Q: What does r²SCAN give for Be2SiO4 in I-4?
A: The magnetization M is 0.0 Bohr magnetons per atom.

Task: estimate the HSE result for K2Au2ZrTe4 in C222, #21.
Answer: calculated minimum direct band gap 1.80 eV